First-principles data

Crystal; System; Theory; Lowest principal value of the elastic dipole (positive if it expands the crystal) (charge -1, Fermi level at the valence band top) [eV]; Middle principal value of the elastic dipole (positive if it expands the crystal) (charge -1, Fermi level at the valence band top) [eV]; Highest principal value of the elastic dipole (positive if it expands the crystal) (charge -1, Fermi level at the valence band top) [eV]
silicon; H–C complex (H(i)–C(i)), charge-state-specific ground-state geometry; HSE06 hybrid DFT; -6.0; 2.9; 13.8